optB88-vdW gives Ba₂As(100) surface in I4/mmm, tetragonal (9.8 Å thick) (remark: doubtful: it includes the strain energy of another functional's geometry) a surface energy of 0.37 J m⁻².
DFT-r2SCAN predicts that Sc₂AgGa(110) surface in P4/mmm, tetragonal (9.3 Å thick) has a surface energy of 1.28 J m⁻².
PBEsol+SOC predicts that CoIn₂(101) surface in I4/mcm, tetragonal (6.3 Å thick) (remark: doubtful: the cells may differ in a second way, such as a distortion that only some of them made, so their differences needn't come from the stated change) has a surface energy of 1.01 J m⁻².
DFT-r2SCAN predicts that Hf₄VN₄(110) surface in I4/m, tetragonal (19.5 Å thick) has a surface energy of 2.89 J m⁻².
DFT-PBEsol predicts that LiBaGaP₂(100) surface in C2/m, monoclinic (16.2 Å thick) has a surface energy of 0.94 J m⁻².
DFT-HSE06 gives Mo₆Cr₇(101̄1) surface in R3̄m, rhombohedral (8.2 Å thick) (remark: doubtful: it includes the strain energy of another functional's geometry) a surface energy of 3.25 J m⁻².
DFT-r2SCAN predicts that Ag₈Zn₂Ga(001) surface in C2/m, monoclinic (12.2 Å thick) has a surface energy of 1.14 J m⁻².
DFT-PBEsol gives BiSb₃Te₆(010) surface in P2₁/m, monoclinic (6.4 Å thick) a surface energy of 0.40 J m⁻².
BLYP predicts that K₂PbSnAs₂(112̄0) surface in P3m1, trigonal (4.2 Å thick) has a surface energy of 0.18 J m⁻².
DFT-r2SCAN gives CaNiSi₂(112̄0) surface in P6₃/mmc, hexagonal (9.6 Å thick) a surface energy of 1.16 J m⁻².
DFT-HSE06 gives the (010) surface of VHf3NbC5 in Imm2 (4.5 Å film) (remark: doubtful: it includes the strain energy of another functional's geometry) a surface energy of 1.76 J m⁻².
BEEF-vdW gives the (010) surface of Zr3Ir2NiZnAl2 in Amm2 (18.3 Å film) (remark: doubtful: it includes the strain energy of another functional's geometry) a surface energy of 2.21 J m⁻².
HISS predicts that the (11-20) surface of BaCo2F6 in P-31m (8.0 Å film) (remark: doubtful: it includes the strain energy of another functional's geometry) has a surface energy of 0.52 J m⁻².
DFT-HSE06 gives SrAu₂AgAl₂(101̄0) surface in P3̄m1, trigonal (11.5 Å thick) (remark: doubtful: it includes the strain energy of another functional's geometry) a surface energy of 1.25 J m⁻².
PET-MAD-S 1.6 (machine-learned potential) predicts that the (11-20) surface of LaNbSi3 in P63/mmc (12.4 Å film) has a surface energy of 1.63 J m⁻².
DFT-r2SCAN predicts that Co₃Ni(101̄0) surface in P6₃/mmc, hexagonal (8.5 Å thick) (remark: doubtful: it includes the strain energy of another functional's geometry) has a surface energy of 2.41 J m⁻².
MS1 gives the (111) surface of Ir3Rh in Pm-3m (17.6 Å film) (remark: doubtful: it includes the strain energy of another functional's geometry) a surface energy of 2.61 J m⁻².
DFT-HSE06 gives 1T-Li₂NiO₂(0001) surface (4.9 Å thick) a surface energy of 0.43 J m⁻².
DFT-r2SCAN predicts that CsTl₂NbTe₄(001) surface in I4̄2m, tetragonal (4.5 Å thick) has a surface energy of 0.12 J m⁻².
EAM (force field) gives Pt₄Cu₃Al(100) surface in C2/m, monoclinic (9.9 Å thick) a surface energy of 2.28 J m⁻².
HSEsol predicts that LaCuCoP₂(100) surface in I4̄m2, tetragonal (5.9 Å thick) (remark: doubtful: it includes the strain energy of another functional's geometry) has a surface energy of 1.27 J m⁻².
WC gives TlIn₄I₅(100) surface in Immm, orthorhombic (7.2 Å thick) (remark: doubtful: it includes the strain energy of another functional's geometry) a surface energy of 0.23 J m⁻².
r2SCAN+SOC predicts that Au₄Al(010) surface in Cmmm, orthorhombic (19.5 Å thick) has a surface energy of 1.06 J m⁻².
DFT-r2SCAN predicts that the (110) surface of Nb5Mn4Ru in P4/mmm (4.3 Å film) (remark: doubtful) has a surface energy of 2.13 J m⁻².
r2SCAN+SOC predicts that Hf₃AuCu₂Zn₃(101̄0) surface in P6̄2m, hexagonal (6.0 Å thick) (remark: doubtful: it includes the strain energy of another functional's geometry) has a surface energy of 2.35 J m⁻².
DFT-HSE06 gives Pd₂CuIn(100) surface in I4/mmm, tetragonal (10.1 Å thick) (remark: doubtful: it includes the strain energy of another functional's geometry) a surface energy of 1.33 J m⁻².
r2SCAN+SOC predicts that Nb₂Mo₃Si₁₀(001) surface in Fmmm, orthorhombic (11.4 Å thick) has a surface energy of 2.03 J m⁻².
DFT (LDA) gives the (110) surface of RhSn4 in Ccce (11.1 Å film) (remark: doubtful: it includes the strain energy of another functional's geometry) a surface energy of 0.92 J m⁻².
MEAM (force field) predicts that Co₄Pd₃(110) surface in Immm, orthorhombic (10.5 Å thick) has a surface energy of 1.75 J m⁻².
DFT-PBEsol predicts that Sc₂InN₃(001) surface in Cmcm, orthorhombic (4.5 Å thick) has a surface energy of 1.09 J m⁻².
PET-MAD-S 1.6 (machine-learned potential) gives LaPdGe₂(001) surface in Cmcm, orthorhombic (6.6 Å thick) a surface energy of 1.00 J m⁻².
SevenNet-l3i5 (machine-learned potential) predicts that CaAg₂GeSi(100) surface in I4mm, tetragonal (8.5 Å thick) has a surface energy of 0.77 J m⁻².